Compound, Symmetry, Functional, Largest principal value of the r2SCAN BTE lattice thermal conductivity tensor at 300 K [W/(m K)]
Cu3 In6 Si1 Te13 Tl1, "P1, #1", r2SCAN+rVV10, 0.85